Computed values

Calculations on the reaction O-Ni(C5H5)* + N2H4 → O-Ni(NHNH2)* + CpH (co-reactant's ligand exchange; following O-H* + NiCp2 → O-Ni(C5H5)* + CpH; the grafted Ni is bonded to one O of the surface) on α-cristobalite SiO₂(101) with 4.9 single Si-OH groups per nm² (lateral cell area of 1.63 nm²) with transition-state theory on RPBE//r2SCAN+rVV10 (remark: r2SCAN+rVV10 missed its lab check on barriers) yield a log10 of the rate constant in s⁻¹ from the adsorbed state at 400 °C of 0.4.